Calculated properties

| Crystal | Symmetry | Case | Method | Remark | Result |
|---|---|---|---|---|---|
| ZrWS4 | P-6m2 | -1% biaxial strain in the (0001) plane | PBE+D3(BJ) | doubtful: the average over energy may be far from the value at the Fermi level itself, and can even change the other way | density of states within about 0.2 eV of the Fermi level 0.182 states/eV per atom |
| Li4TeO5 | P-1, #2 | under biaxial strain of -4.5% in the (010) plane | GGA-PBE | - | computed smallest direct gap 3.257 eV |
| InGaSe2 | - | 2D slab | GGA-PBEsol | - | ionization potential 5.80 eV |
| NiAs-type MnSe | P6_3/mmc, #194 | under biaxial strain of +3% in the (0001) plane | SevenNet-l3i5 (machine-learned potential) | - | lowest optical phonon at the zone centre (negative if imaginary) 107.7 cm⁻¹ |